First-principles data

Sc4FeRu3In4 (space group Imm2) by DFT-PBEsol -> energy of mixing from ScRuIn and ScFeIn in the I4mm structure 3.704 meV/atom
Sc<sub>2</sub>FeRuIn<sub>2</sub> (space group Amm2) by BEEF-vdW (remark: doubtful: it includes the strain energy of another functional's geometry) -> energy of mixing from ScRuIn and ScFeIn in the I4mm structure 17.03 meV/atom